Calculations on decomposition of adsorbed CHC to adsorbed CH and adsorbed atomic carbon on the Pt(111) surface with rev-vdW-DF2 (remark: not checked against measurements) yield a surface reaction energy ΔE, each adsorbate in its own cell of -0.85 eV.
Calculations on atomic C on the Al-terminated θ-CuAl2(001) surface (1.4 C atoms per nm², energetically preferred site) with r2SCAN+rVV10 on rescaled rev-vdW-DF2 geometries (remark: the same calculation in rev-vdW-DF2 missed its lab check on pure metals) yield an Ead for CH₄(g) → C(ad) + 2 H₂(g) (Ead < 0 exothermic) of 2.19 eV.
With B2GP-PLYP-D3(BJ)//ωB97X-D3(BJ), we obtain for the gas-phase ion-pair formation e⁻ + B(SiCl3)Cl2 → BCl2⁺ + SiCl3⁻ + e⁻ (remark: not checked against measurements) a reaction threshold energy from thermochemistry at 0 K of 8.16 eV.
With rev-vdW-DF2, we obtain for a layer of CH₃ adsorbed on the silicon-terminated (021) face of ZrSi₂ (indexed with c < a < b) (surface cell area 0.92 nm²) (remark: not checked against measurements; the surface itself rearranges) a mean adsorption energy (per adsorbate, negative for favorable adsorption) at a surface density of 8.7 nm⁻² of -2.17 eV.
Calculations on an O atom (bonded to 2 In and 2 Zn; 2.74 Å from the defect) at an O vacancy (charge +2; the missing O was bonded to 3 In and 1 Zn; nearest metals In at 2.1 Å, In at 2.2 Å, Zn at 2.4 Å, In at 2.8 Å and Zn at 3.5 Å) in amorphous In-Ga-Zn oxide (In:Ga:Zn = 1:1:2) with LAK on r2SCAN geometries (remark: such values missed their lab check; a learned potential made the glass; includes a lasting rearrangement of the glass) yield a ¹⁷O quadrupolar coupling constant C_Q of -1.45 MHz.
With r2SCAN+rVV10, we obtain for a free-standing ZrO₂ slab (parent phase: monoclinic P21/c, orientation: (1̄01), cation layers: 7) (uncovered surfaces) (remark: this method missed its lab check) a percentage change from bulk in the separation of cation layers 1 and 2 (labelled from the surface inwards, mean of upper and lower faces) of -12.1 %, a percentage change from bulk in the separation of cation layers 2 and 3 (labelled from the surface inwards, mean of upper and lower faces) of -7.2 % and a percentage change from bulk in the separation of cation layers 3 and 4 (labelled from the surface inwards, mean of upper and lower faces) of -0.4 %.
Calculations on bond cleavage in isolated SnCl₂(OH)⁻ giving SnCl₂⁻ + OH with ωB97M-V//ωB97X-D3(BJ) (remark: not checked against measurements) yield an energy of dissociation at 0 K of 4.06 eV.
With rev-vdW-DF2, we obtain for Cl(ads) on the Pd (100) facet (1.6 Cl atoms per nm², energetically preferred site) a greatest distance moved by a host atom of 0.07 Å and a lattice distortion energy of the host of 0.07 eV.
With harmonic transition-state theory on RPBE//rev-vdW-DF2, we obtain for the reaction SiH3I* → SiH2I* + H* on Si-terminated NbSi2(10-12) (remark: a bond is so stretched that an adsorbate may be little more than its pieces; it probably has a faster way to split; the saddle is mainly another motion than the bond's breaking) a log10 of the reverse rate constant in s⁻¹ at 300 °C, per site at unit coverages of 2.0.
Calculations on the process SnOCl(g) + e⁻ → SnO(g) + Cl⁺(g) + 2e⁻ with ωB97M-V//ωB97X-D3(BJ) (remark: not checked against measurements; unsure, as CCSD(T) disagrees) yield a reaction threshold energy from thermochemistry at 0 K of 15.00 eV.
Calculations on the band of the scissor of SbH2 bonded to Ge (one mode per cell) at the reacting site after the step SbH3(g) → SbH2* + H* (at the two atoms of one dimer (bare Ge and bare Ge)) on Si(001)-(2×1):H surface (termination intact outside the sites involved) (cell area 2.4 nm²) with rev-vdW-DF2 (remark: not checked against measurements; the product may have lower forms) yield an integrated IR absorption intensity per cell, polarised along the surface normal of 0.1 km/mol.
Calculations on gas-phase protolytic ligand exchange between WCl₆ and CH₃CH(CH₃)OH forming W(CH₃CH(CH₃)O)Cl₅ and HCl with PBE0-D3(BJ)//ωB97X-D3(BJ) (remark: the same calculation in ωB97M-V missed its lab check on transition metals' reaction enthalpies) yield a ΔHr(T = 298 K) of -62.9 kJ mol⁻¹.
With r2SCAN+rVV10, we obtain for polar orthorhombic (Pca21) Hf0.5Zr0.5O2 with Gd on 12.5% of the cation sites and Ta on 12.5% of the cation sites (stress-free, one quasi-random Hf12Zr12Gd4Ta4O64 cell) an effective number of nearest neighbors of Ta of 6.4, an average first-shell bond length of Ta of 2.038 Å, an effective number of nearest neighbors of O of 3.3 and an average first-shell bond length of O of 2.133 Å.
With transition-state theory on optB88-vdW//r2SCAN+rVV10, we obtain for bis(acetylacetonato)dicarbonylruthenium adsorbed on Cu₂O(100) surface bearing 5.6 bridging OH groups per nm², representing the native oxide of copper (1.43 nm² supercell) (remark: not checked against measurements) an activation energy for molecular desorption from the Arrhenius equation at 250 °C of 1.05 eV, a log10[k_des,mol (s⁻¹)] at 150 °C of 6.6, a log10[k_des,mol (s⁻¹)] at 250 °C of 9.1, a log10[k_des,mol (s⁻¹)] at 350 °C of 10.7 and a log10[k_des,mol (s⁻¹)] at 450 °C of 11.8.
With RPBE//rev-vdW-DF2, we obtain for Co(tmeda) adsorbed on Si-terminated CoSi2(111) (tmeda: tetramethylethylenediamine) (remark: the same calculation in rev-vdW-DF2 missed its lab check) a formation energy referenced to solid Co and gas-phase CH₄, NH₃ and H₂ of 6.59 eV.
Calculations on the reaction O-BCl2* + H2O → O-BCl(OH)* + HCl (co-reactant's ligand exchange; following O-H* + BCl3 → O-BCl2* + HCl; the grafted B is bonded to one O and one OH of the surface) on a-InGaZnO₄ with 6.9 OH/nm² (1.16 nm² surface cell) with ωB97M-V//r2SCAN+rVV10 (remark: not checked against measurements; one patch of a glass that a learned potential made) yield a reactant adsorption energy (negative if bound) of -1.02 eV, a reaction energy from separated reactants to separated products of 0.01 eV and a reaction energy at the most stable site found, from separated reactants to separated products of -0.18 eV.
With LC-ωPBE-D3(BJ)/SMD//B3LYP-D4 with no outer waters, we obtain for the aqueous conversion of [Bi(HO2)(OH)(H2O)3]⁺ (roughly square pyramidal, singlet, ligand bound by 1 O, protonated at O) to [Bi(HO2)(OH)(H2O)2]⁺ (seesaw, singlet, ligand bound by 1 O, protonated at O) (balanced by liquid water; ligand, in any protonation state: peroxide) (remark: not checked against measurements) a ΔG°(25 °C) of -10.1 kJ mol⁻¹.
Calculations on gaseous TiF2(OH)⁻ (singlet, anion of: difluoro(hydroxo)titanium) with PBE0-D3(BJ)//ωB97X-D3(BJ) yield an electronic energy difference (triplet minus singlet) of -0.01 eV.
With PBE0-D3(BJ)//ωB97X-D3(BJ), we obtain for the process BO(g) + e⁻ → B(g) + O⁺(g) + 2e⁻ (remark: not checked against measurements) a reaction threshold energy from thermochemistry at 0 K of 22.16 eV.
Calculations on gaseous (CH3)2CN with ωB97M-V//ωB97X-D3(BJ) (remark: not checked against measurements) yield a first adiabatic ionization energy (cation relaxes to a rearranged structure) of 6.21 eV.
With harmonic transition-state theory on optB88-vdW//rev-vdW-DF2, we obtain for the surface reaction MoCl₄_ads + Si_ads → MoCl₃_ads + SiCl_ads on Si-terminated tetragonal MoSi₂(112) (remark: the same calculation in rev-vdW-DF2 missed its lab check on barriers; the surface itself rearranges) a 200 °C forward rate constant per site at unit coverages, log10(k/s⁻¹) of 5.7, a 300 °C forward rate constant per site at unit coverages, log10(k/s⁻¹) of 6.8, a 400 °C forward rate constant per site at unit coverages, log10(k/s⁻¹) of 7.6 and a log10 of the reverse rate constant in s⁻¹ at 300 °C, per site at unit coverages of -4.9.
Calculations on C on O's site next to interstitial H in bixbyite In2O3 (space group Ia-3) (in its lowest form at each charge) with HSE (remark: not checked against measurements) yield a trace of the relaxation volume tensor for q = +1, EF at the VBM of 9.1 Å3, a relaxation volume in charge state +1 with the Fermi level at the conduction band minimum of 15.1 Å3, a biaxial strain coefficient of the defect formation energy ((001) plane, tensile positive), lowest value over all orientations, charge state +1, Fermi energy at the valence-band edge of -197 meV/%, a largest (most positive) strain derivative of the formation energy among defect orientations, (001) biaxial tension, charge state +1, Fermi level at the valence band maximum of 81 meV/%, a strain derivative of the defect formation energy for uniaxial stress along [110] (tensile strain positive), charge state +1, EF at the VBM, minimum over defect orientations of -124 meV/% and a formation energy change per unit tensile strain under [110] uniaxial stress, highest value over orientations, q = +1, EF at the valence band maximum of 42 meV/%.
Calculations on a vacancy of Ga next to a vacancy of N in wurtzite GaN (space group P63mc) (charge +2, spin 1, about Cs symmetry, nucleus: Ga with 4 N at 1.93 to 1.94 Å, 1.93 Å from the atom with the most spin, mean of 2 alike) with DD-PBE0 on HSE06 geometries (remark: the isotropic part lacks core polarization) yield a gallium-69 contact hyperfine constant of -46.9 MHz and an axial hyperfine coupling constant b of ⁶⁹Ga (with A∥ = a + 2b) of 2.18 MHz.
With r2SCAN+rVV10, we obtain for orthorhombic Pca2_1 HfO₂:Al (6.25% of cation sites) with compensating vacancies on 1.56% and additional uncompensated vacancies on 1.56% of the O sites (zero stress, one Hf₃₀Al₂O₆₂ SQS supercell, coherent switching path through the t-phase) (remark: this method missed its lab check; the tetragonal structure is distorted; real films switch at far lower fields) a forward intrinsic coercive field (maximum-slope estimate from the switching path) of 15.8 MV/cm and an Ec (intrinsic, max. path slope, backward) of 8.0 MV/cm.
Calculations on a Si dangling bond (backed by three Si, a model of the Pb1 centre) near the interface of SiO₂/Si(001) interface (0.6 Å into the Si from interface 2, total charge 0, reaction: Si-H + H2O → Si-OH + H2) with HSE (remark: one path at one site in one model; not checked against measurements) yield an IS energy vs. isolated neutral passivated site + H₂O(g) of 0.19 eV and a ΔETS relative to a lone neutral passivated DB and H₂O gas of 1.68 eV.
Calculations on H2O adsorbed on a full inhibitor layer of chlorotrimethylsilane (bound by SiMe3Cl → SiC3H9* + Cl*; 2.0 per nm²) on clean tungsten (110) surface (1.48 nm² supercell) with rev-vdW-DF2//r2SCAN+rVV10 (remark: r2SCAN+rVV10 missed its lab check on layers' densities and losses; includes a rearrangement of the surface) yield an energy of molecular adsorption, with negative values meaning bound of -0.50 eV.
Calculations on the aqueous cleavage of the Si-C bond of Si(OH)3-CH=CH2 (a cluster model of a low-k film, as made or after a plasma) by HF (explicit solvation by 3 further H2O, 1 mol dm⁻³ etchant, by an associative mechanism) with LC-ωPBE-D3(BJ)/SMD//B3LYP-D4 (remark: this method missed its lab check) yield an activation free energy at 25 °C (largest rise from the reactants or any earlier minimum) of 140.7 kJ mol⁻¹ and a log10 of the pseudo-first-order Eyring rate constant per bond in s⁻¹ at 25 °C and 1 mol/L etchant of -11.9.
Calculations on the gas-phase reaction Al(C2H5)2I → Al(C2H5)(CH2)I + CH3 with PBE0-D3(BJ) (remark: not checked against measurements) yield a ΔHr(T = 298 K) of 341.1 kJ mol⁻¹ and an entropy of reaction at 298 K and 1 bar of 171 J/(mol K).
With transition-state theory on optB88-vdW//r2SCAN+rVV10, we obtain for the reaction [CH3O3S]* + Mo(CO)6 → [CH3O3S]Mo(CO)5* + CO at a full inhibitor layer of methanesulfonic acid (bound by MeSO3H + OH* → CH3SO3* + H2O; 3.6 per nm²) on a-Al₂O₃ (7.2 OH/nm²) (supercell area 1.11 nm², p_gas = 10 Pa) (remark: not checked against measurements; one patch of a glass that a learned potential made; the slab has a lower form; with estimated vibrations) an Arrhenius parameter Ea for the rate constant from the adsorbed state at 250 °C of 1.44 eV, a log10(k/s⁻¹) from the adsorbed state at 250 °C of -0.3, a log10 of the backward rate constant (s⁻¹) at 250 °C of 8.1, an Arrhenius activation energy for product desorption into the gas phase at 250 °C of 0.21 eV, a 250 °C desorption rate constant of the gaseous product, as log10(k/s⁻¹) of 12.4 and a log10 of the probability of reaction per gas-surface collision at 250 °C of -11.6.
Calculations on zinc-blende-type AlN alloyed with Ca and Zr at cation fractions of 25% and 25%, respectively (fully relaxed Al₂₄Ca₁₂Zr₁₂N₄₈ supercell, one special quasi-random structure) with DFT-LDA (remark: not checked against measurements) yield an a of 4.684 Å.
Calculations on an O atom (bonded to 2 In, 1 Ga and 1 Zn; 2.92 Å from the defect) at interstitial H (charge -1; as H on metal; nearest metals Zn at 1.8 Å, In at 1.9 Å, Zn at 2.4 Å, In at 3.3 Å and Zn at 3.4 Å) in amorphous In-Ga-Zn-O (In:Ga:Zn = 2:1:2) with LAK on r2SCAN geometries (remark: such values missed their lab check; a learned potential made the glass; usually not the lowest form at this charge) yield a ¹⁷O quadrupolar coupling constant C_Q of -1.88 MHz.
Calculations on an O vacancy holding one H (charge 0; as H on metal; the missing O was bonded to 4 Zn; nearest metals Zn at 2.0 Å, Zn at 2.0 Å, Zn at 2.0 Å, Zn at 2.2 Å and Zn at 3.2 Å) in amorphous In-Ga-Zn oxide (In:Ga:Zn = 1:3:6) with HSE06 on r2SCAN geometries (remark: not checked against measurements; a learned potential made the glass; it may ionize in a larger cell; this form is never the stable one in HSE06) yield an rms width of the whole ESR spectrum from In, Ga and H hyperfine coupling of 2.7 mT, an RMS field spread σB of the whole In, Ga and H EPR hyperfine pattern about its center of gravity (largest single-nucleus contribution excluded) of 2.0 mT and a spin delocalization (participation ratio, fraction of the ~150-atom cell) of 0.043.